Within SevenNet-l3i5 (machine-learned potential), scandium indium gallium nitride (Sc2In2GaN5) (Immm, no. 71) is found to have a volume of 11.9 Å³/atom.

Within MACE-MPA-0 (machine-learned potential), Zn3BN3 (P4/mmm, no. 123) is found to have a volume of 10.9 Å³/atom.